According to ωB97X-D3(BJ), the gas-phase formation of Hf(SiCl3)Cl3 and SiCl4 from HfCl4 and Si2Cl6 by silylation has a distance between the Hf and Cl atoms of the reacting bond in the first reactant of 2.31 Å, a Mayer's bond order for the reacting hafnium-chlorine bond in the first-listed reactant of 1.17, a Hirshfeld atomic charge on hafnium in reactant 1 of 0.66 e, a reactive silicon–silicon bond length in the second reactant of 2.31 Å, an order of the reacting silicon-silicon bond in the second reactant from Mayer analysis of 0.90 and a Hirshfeld partial charge on Si at the reaction site of the second reactant of 0.24 e.